Simulation summary

## Fm-3m MgO(100) on P63/mmc MoTe2(0001), fit 2
r²SCAN+rVV10 with HSE06 band edges results
valence offset (film less substrate): -1.47 eV
conduction offset (film less substrate): 4.02 eV

## Ta(110) coating on Y2O3(110)
r²SCAN+rVV10 results
spacing: 2.26 Å